Calculations on tetragonal Sr2Ag2TeSF2 (space group P4mm, #99) with r2SCAN + spin-orbit coupling yield a valence spin splitting of 0.00 meV, a valence spin splitting coefficient α of 0.11 eV Å, a conduction spin splitting of 0.00 meV and a conduction spin splitting coefficient α of 0.20 eV Å.
With r2SCAN + spin-orbit coupling, we obtain for monoclinic BaZnTi2O6 (space group C2/c, #15) a valence spin splitting of 0.00 meV, a valence spin splitting coefficient α of 0.00 eV Å, a conduction spin splitting of 0.00 meV and a conduction spin splitting coefficient α of 0.00 eV Å.
With r2SCAN + spin-orbit coupling, we obtain for Ba2ScNbS6 (space group R-3m) a valence spin splitting of 0.00 meV, a valence spin splitting coefficient α of 0.00 eV Å, a conduction spin splitting of 0.00 meV and a conduction spin splitting coefficient α of 0.00 eV Å.
Calculations on RbLiWO4 (space group Cc) with r2SCAN + spin-orbit coupling yield a valence spin splitting of 0.00 meV and a conduction spin splitting of 0.00 meV.